DFT results

When SnSr₆GeNF in F-43m is calculated with SevenNet-0+D3(BJ) (machine-learned potential), the average volume per atom is 27 A^3/atom. When TiRuRhSn in F$\bar{4}$3m is calculated with r2SCAN meta-GGA, the average volume per atom is 15 A^3/atom.